First-principles data

Calculations on MgMnF₅ (space group P1̄, No. 2) with r²SCAN+U yield a bulk over shear modulus of 1.60, a longitudinal sound speed of 5.81 km/s, a transverse sound speed of 3.39 km/s, a mean sound speed of 3.76 km/s, a Debye temperature of 483 K and a minimum lattice thermal conductivity of 1.3 W/(m K).
Calculations on Sr₂Rh₂CuGe₃ (space group Amm2, No. 38) with r²SCAN yield a mean Bader charge (Sr) of 1.38 e, a mean Bader charge (Rh) of -0.61 e, a mean Bader charge (Cu) of -0.42 e and a mean Bader charge (Ge) of -0.38 e.
Calculations on V3As2O9 (space group P4bm) with r²SCAN+U+rVV10 yield an electrons per atom (filled shells, V 3d) of 3.0, a band centre from the valence band top (filled shells, V 3d) of -3.21 eV, an electrons per atom (filled shells, As 4s) of 1.4, a band centre from the valence band top (filled shells, As 4s) of -7.49 eV, an electrons per atom (filled shells, As 4p) of 1.6 and a band centre from the valence band top (filled shells, As 4p) of -4.73 eV.
Calculations on Sr₂ZnAl₃ (space group Cm, No. 8) with r²SCAN yield an elastic constant (C11) of 89.9 GPa, an elastic constant (C12) of 22.7 GPa, an elastic constant (C13) of 17.1 GPa, an elastic constant (C22) of 99.9 GPa, an elastic constant (C23) of 27.3 GPa and an elastic constant (C33) of 87.7 GPa.
Calculations on Sr₂CuAu₃Sn₄ (space group P4̄m2, No. 115) with r²SCAN yield a mean Bader charge (Sr) of 1.44 e, a mean Bader charge (Cu) of -0.24 e, a mean Bader charge (Au) of -1.11 e and a mean Bader charge (Sn) of 0.17 e.
Calculations on MgSbO₂Cl (space group P2₁/m, No. 11) with r²SCAN+rVV10 yield a formation energy of -2.0 eV per atom.
Calculations on Na2NiCl2F2 (space group C2/m) with r²SCAN+U yield an other spins edge below the valence band top of 0.33 eV and an other spins edge above the conduction band bottom of 1.77 eV.
With HSE, we obtain for C₁₀H₁₁ClN₃O₄P (space group P1̄, No. 2) a theoretical least direct gap of 3.71 eV and a theoretical band gap with spin-orbit coupling of 3.54 eV.
With r²SCAN, we obtain for NiP₄ (space group C2/m, No. 12) a shear modulus of 28.1 GPa, a Young's modulus of 77.7 GPa, a Poisson ratio of 0.38, a density of 3.91 g/cm³, a hydrostatic bulk modulus of 109 GPa and a universal anisotropy index of 13.
With r²SCAN, we obtain for Ba₃Ga₂ (space group C2/c, No. 15) an elastic constant (C44) of 10.3 GPa, an elastic constant (C55) of 14.1 GPa, an elastic constant (C66) of 11.0 GPa, an elastic constant (C15) of -10.6 GPa, an elastic constant (C25) of 12.1 GPa and an elastic constant (C35) of 2.4 GPa.
Calculations on Ca₃Y₃MgS₈ (space group R3̄m, No. 166) with r²SCAN yield a theoretical band gap of 0.0 eV.
With HSE, we obtain for Au2BiSb3 (space group R-3) a theoretical band gap with spin-orbit coupling of 0.00 eV.
Calculations on NbNi2TeSe2 (space group P21/m) with r²SCAN+rVV10 yield a states at the Fermi level per eV per atom of its element (Ni 3d) of 0.51, a states at the Fermi level per eV per atom of its element (Nb 4d) of 0.39, a states at the Fermi level per eV per atom of its element (Te 5s) of 0.009, a states at the Fermi level per eV per atom of its element (Te 5p) of 0.37 and a states at the Fermi level per eV per atom of its element (Se 4p) of 0.17.
With r²SCAN, we obtain for Sc₄Pd₃Au (space group R3̄m, No. 166) a permittivity at 633 nm (ε1) of -5.1 and a permittivity at 633 nm (ε2) of 5.2.
With r²SCAN+rVV10, we obtain for Cs2Np2PuTe6 (space group C2/m) a states at the Fermi level of 0.10 per eV per atom.
Calculations on Cs₂PdSb₂ (space group Cmcm, No. 63) with r²SCAN+rVV10 yield an electrons per atom (filled shells, Sb 5p) of 3.8 and a band centre from the valence band top (filled shells, Sb 5p) of -1.65 eV.
With r²SCAN+rVV10, we obtain for C18H15ClN2O2 (space group P-1) an electrons per atom (filled shells, N 2p) of 3.6, a band centre from the valence band top (filled shells, N 2p) of -5.64 eV, an electrons per atom (filled shells, Cl 3p) of 5.0 and a band centre from the valence band top (filled shells, Cl 3p) of -3.12 eV.
With r²SCAN, we obtain for CsMgF₃ (space group Pm3̄m, No. 221) an elastic constant (C11) of 112 GPa, an elastic constant (C12) of 53.3 GPa and an elastic constant (C44) of 55.0 GPa.
Calculations on Cs₂RbInP₂ (space group Ibam, No. 72) with r²SCAN+rVV10 yield a mean Bader charge (Cs) of 0.70 e, a mean Bader charge (Rb) of 0.71 e, a mean Bader charge (In) of 0.77 e and a mean Bader charge (P) of -1.44 e.
With r²SCAN, we obtain for Sr2Pd4AuGa3 (space group P-4m2) a states at Fermi level with spin-orbit coupling of 0.47 per eV per atom.
Calculations on Ni₃Rh₄Ir (space group C2/m, No. 12) with r²SCAN yield an elastic constant (C44) of 156 GPa, an elastic constant (C55) of 105 GPa, an elastic constant (C66) of 166 GPa, an elastic constant (C15) of -40.2 GPa, an elastic constant (C25) of -4.2 GPa and an elastic constant (C35) of 33.7 GPa.
With r²SCAN, we obtain for SrCa₂Rh (space group Cmcm, No. 63) a theoretical band gap of 0.0 eV.
With r²SCAN, we obtain for TaMnRh₂ (space group I4/mmm, No. 139) a mean Bader basin volume (Ta) of 13.2 Å³, a mean Bader basin volume (Mn) of 10.8 Å³ and a mean Bader basin volume (Rh) of 17.8 Å³.
With r²SCAN+rVV10, we obtain for alpha-zirconium phosphate (Zr(HPO₄)₂·H₂O) an elastic constant (C44) of 27.3 GPa, an elastic constant (C55) of 26.3 GPa, an elastic constant (C66) of 41.4 GPa, an elastic constant (C15) of -11.1 GPa, an elastic constant (C25) of 7.4 GPa and an elastic constant (C35) of -3.1 GPa.